When K4Pd2S3O3 [Cm] is calculated with SevenNet-l3i5 (machine-learned potential), the shear modulus (Hill average) is 14.96 GPa, the Young's modulus (Hill average) is 39.88 GPa, the highest zone-centre vibration of the computed cell is 428.0 cm⁻¹, the energy of mixing from K2PdO3 and K2PdS3 in the C2/m structure is 68.84 meV/atom, the Poisson's ratio (Hill average) is 0.333 and the longitudinal speed of sound in a polycrystal is 4.118 km/s.
We ran rigid-ion Morse (force field) on CaO5Zn4 [I4/mmm] and found that its shear modulus (Hill average) is 88.89 GPa, its Young's modulus (Hill average) is 223.1 GPa, its elastic constant C11 is 258.5 GPa, its elastic constant C12 is 92.05 GPa, its elastic constant C13 is 88.86 GPa and its elastic constant C33 is 311.8 GPa.
We ran PET-OMAD-S+D3(BJ) (machine-learned potential) on Ga4LuN5 [I4/m] and found that its shear modulus (Hill average) is 135.2 GPa, its Young's modulus (Hill average) is 337.4 GPa, its elastic constant C11 is 414.6 GPa, its elastic constant C12 is 154.5 GPa, its elastic constant C13 is 144.0 GPa and its elastic constant C33 is 312.6 GPa.
When Cs2F6InLi [P-3m1] is calculated with optB88-vdW, the shear modulus (Hill average) is 13.42 GPa, the Young's modulus (Hill average) is 35.35 GPa, the elastic constant C11 is 52.67 GPa, the elastic constant C12 is 23.62 GPa and the elastic constant C13 is 14.67 GPa.
When Al2InN7Sc4 [R3m] is calculated with PET-MAD-S 1.6 (machine-learned potential), the shear modulus (Hill average) is 143.6 GPa, the Young's modulus (Hill average) is 351.4 GPa, the elastic constant C11 is 423.0 GPa, the elastic constant C12 is 122.2 GPa, the elastic constant C13 is 89.76 GPa and the elastic constant C33 is 458.2 GPa.
We ran PET-OMAD-S+D3(BJ) (machine-learned potential) on AlInN4Sc2 [Cmmm] and found that its shear modulus (Hill average) is 144.0 GPa, its Young's modulus (Hill average) is 348.4 GPa, its Poisson's ratio (Hill average) is 0.209, its longitudinal speed of sound in a polycrystal is 8.327 km/s, its transverse speed of sound in a polycrystal is 5.049 km/s and its elastic Debye temperature is 756.9 K.
We ran MACE-MPA-0+D3(BJ) (machine-learned potential) on Nb2O6Sr [C2/m] and found that its shear modulus (Hill average) is 41.52 GPa, its Young's modulus (Hill average) is 107.9 GPa, its highest zone-centre vibration of the computed cell is 802.4 cm⁻¹, its Poisson's ratio (Hill average) is 0.300, its longitudinal speed of sound in a polycrystal is 5.633 km/s and its transverse speed of sound in a polycrystal is 3.012 km/s.
We ran PET-OMAD-S (machine-learned potential) on MoSi6W2 [C222] and found that its shear modulus (Hill average) is 134.9 GPa, its Young's modulus (Hill average) is 333.4 GPa, its Poisson's ratio (Hill average) is 0.236, its longitudinal speed of sound in a polycrystal is 6.668 km/s, its transverse speed of sound in a polycrystal is 3.919 km/s and its elastic Debye temperature is 546.1 K.
When LiCaP [P-6m2] is calculated with PET-OMat-S (machine-learned potential), the shear modulus (Hill average) is 29.13 GPa, the Young's modulus (Hill average) is 72.26 GPa, the elastic constant C11 is 108.0 GPa, the elastic constant C12 is 35.27 GPa, the elastic constant C13 is 9.41 GPa and the elastic constant C33 is 97.40 GPa.
We ran PET-OMat-S (machine-learned potential) on CuSSb [Pmn2_1] and found that its shear modulus (Hill average) is 21.34 GPa, its Young's modulus (Hill average) is 58.25 GPa, its Poisson's ratio (Hill average) is 0.365, its longitudinal speed of sound in a polycrystal is 4.073 km/s, its transverse speed of sound in a polycrystal is 1.877 km/s and its elastic Debye temperature is 232.5 K.
When C3HfN3V5 [P3m1] is calculated with MACE-MPA-0 (machine-learned potential), the shear modulus (Hill average) is 119.2 GPa, the Young's modulus (Hill average) is 311.9 GPa, the elastic constant C11 is 456.5 GPa, the elastic constant C12 is 173.4 GPa, the elastic constant C13 is 192.6 GPa and the elastic constant C33 is 405.9 GPa.
We ran PET-OMAD-S (machine-learned potential) on Cu4S3TeTi [Cm] and found that its shear modulus (Hill average) is 34.52 GPa, its Young's modulus (Hill average) is 90.18 GPa, its highest zone-centre vibration of the computed cell is 440.4 cm⁻¹, its energy of mixing from Cu4TiS4 and Cu4TiTe4 in the I-42m structure is 13.91 meV/atom, its Poisson's ratio (Hill average) is 0.306 and its longitudinal speed of sound in a polycrystal is 4.796 km/s.
When Cs2Hg3Pb2S8 [P-1] is calculated with MACE-MPA-0 (machine-learned potential), the shear modulus (Hill average) is 6.16 GPa, the Young's modulus (Hill average) is 16.14 GPa, the Poisson's ratio (Hill average) is 0.310, the longitudinal speed of sound in a polycrystal is 2.062 km/s, the transverse speed of sound in a polycrystal is 1.082 km/s and the elastic Debye temperature is 113.0 K.
When Al3GaIn4O12 [P-1] is calculated with DFT (PBEsol), the shear modulus (Hill average) is 101.1 GPa, the Young's modulus (Hill average) is 260.2 GPa, the Poisson's ratio (Hill average) is 0.287, the longitudinal speed of sound in a polycrystal is 7.138 km/s and the transverse speed of sound in a polycrystal is 3.898 km/s.
We ran PET-OMat-S (machine-learned potential) on MnO8Sn2Ti [Immm] and found that its shear modulus (Hill average) is 86.56 GPa, its Young's modulus (Hill average) is 223.3 GPa, its Poisson's ratio (Hill average) is 0.290, its longitudinal speed of sound in a polycrystal is 7.189 km/s, its transverse speed of sound in a polycrystal is 3.910 km/s and its elastic Debye temperature is 576.3 K.
We ran PET-OMat-S (machine-learned potential) on Hf2Mg3Ru [P4/mmm] and found that its shear modulus (Hill average) is 25.78 GPa, its Young's modulus (Hill average) is 68.08 GPa, its elastic constant C11 is 146.4 GPa, its elastic constant C12 is 34.02 GPa, its elastic constant C13 is 49.90 GPa and its elastic constant C33 is 59.36 GPa.
We ran PET-MAD-S 1.6 (machine-learned potential) on Al8As3PSb4 [R3m] and found that its shear modulus (Hill average) is 34.23 GPa, its Young's modulus (Hill average) is 86.12 GPa, its elastic constant C11 is 108.2 GPa, its elastic constant C12 is 36.73 GPa, its elastic constant C13 is 29.83 GPa and its elastic constant C33 is 124.6 GPa.
We ran MACE-MPA-0 (machine-learned potential) on Ba2NaO5Ta [Immm] (remark: doubtful: the cell is unstable against strain in DFT) and found that its shear modulus (Hill average) is 15.64 GPa, its Young's modulus (Hill average) is 44.02 GPa, its Poisson's ratio (Hill average) is 0.407, its longitudinal speed of sound in a polycrystal is 4.187 km/s, its transverse speed of sound in a polycrystal is 1.655 km/s and its elastic Debye temperature is 212.8 K.
We ran PET-OMat-S+D3(BJ) (machine-learned potential) on Bi7SbSe12 [Pm] and found that its shear modulus (Hill average) is 18.77 GPa, its Young's modulus (Hill average) is 48.60 GPa, its highest zone-centre vibration of the computed cell is 196.2 cm⁻¹, its energy of mixing from Sb2Se3 and Bi2Se3 in the Pnma structure is 0.375 meV/atom and its Poisson's ratio (Hill average) is 0.294.
When RhPt2Zn4 [I4/mmm] is calculated with DFT (PBEsol), the shear modulus (Hill average) is 59.26 GPa, the Young's modulus (Hill average) is 158.7 GPa, the elastic constant C11 is 240.0 GPa, the elastic constant C12 is 106.3 GPa, the elastic constant C13 is 148.8 GPa and the elastic constant C33 is 190.0 GPa.
When BiGaO3 [Pmc2_1] is calculated with SevenNet-l3i5+D3(BJ) (machine-learned potential), the shear modulus (Hill average) is 49.92 GPa, the Young's modulus (Hill average) is 128.6 GPa, the Poisson's ratio (Hill average) is 0.288, the longitudinal speed of sound in a polycrystal is 4.477 km/s, the transverse speed of sound in a polycrystal is 2.443 km/s and the elastic Debye temperature is 345.2 K.
We ran SevenNet-0 (machine-learned potential) on Si2VZr2 [P4/mbm] and found that its shear modulus (Hill average) is 50.41 GPa, its Young's modulus (Hill average) is 136.0 GPa, its elastic constant C11 is 204.5 GPa, its elastic constant C12 is 125.2 GPa, its elastic constant C13 is 129.5 GPa and its elastic constant C33 is 174.8 GPa.
We ran PET-OMAD-S (machine-learned potential) on half-Heusler GePdZr and found that its shear modulus (Hill average) is 44.91 GPa, its Young's modulus (Hill average) is 120.7 GPa, its elastic constant C11 is 169.7 GPa, its elastic constant C12 is 108.5 GPa, its elastic constant C44 is 58.11 GPa and its Poisson's ratio (Hill average) is 0.344.
We ran DFT (PBEsol) on Ba2H7Tc [Cm] and found that its shear modulus (Hill average) is 13.31 GPa, its Young's modulus (Hill average) is 35.74 GPa, its Poisson's ratio (Hill average) is 0.343, its longitudinal speed of sound in a polycrystal is 3.484 km/s and its transverse speed of sound in a polycrystal is 1.703 km/s.